Simulation summary

formula	space group	system	theory	remark	formation energy [eV/atom]
Cs4BiVCl12 (cesium bismuth vanadium chloride)	P-3m1	-	MACE-MPA-0 (machine-learned potential)	-	-1.62
MgZn3S3Se	Pm	-	GGA-PBE	-	-0.92
NiMn2TeO6	P2_1/c	-	PBE+U	-	-1.71
intermetallic WMo3Ru4	P-6m2	-	LDA	doubtful: it includes the strain energy of another functional's geometry	0.09
VCo2NiSi2 (vanadium cobalt nickel silicide)	Pmn2_1	-	GGA-PBE	-	-0.48
intermetallic Ni3Fe	R-3m	-	GGA-PBE	doubtful: it includes the strain energy of another functional's geometry	0.00
LuCo9Ge2 (lutetium cobalt germanide)	I4_1/amd	-	GGA-PBE	-	-0.16
PtSnS3Se	-	2D slab	LDA	-	-0.46